(001)-oriented Nb4O5 surface (P42/nmc), 4.8 Å thick layer / PBEsol+DMFT / largest lasting moment of a d shell in the paramagnet 0.133 μB / largest instantaneous moment of a d shell 1.597 μB / mass enhancement of the quasiparticles 1.135
ZrTiNi4Te6 (Pm) / SevenNet-l3i5 (machine-learned potential) (remark: doubtful: it includes the strain energy of another functional's geometry) / energy of mixing from TiNi2Te3 and ZrNi2Te3 in the P21/m structure 2.467 meV/atom
Pb2RuBiO6, (001) surface slab, ~8 Å thick, indexed on the ordered crystal's axes / HISS (remark: not the ground state) / magnetic moment 0.30 μB per atom
ordered Ga0.5Al0.5P (P2/m) / r²SCAN / lattice constant a 6.674 Å / lattice constant b 3.855 Å / lattice constant c 6.834 Å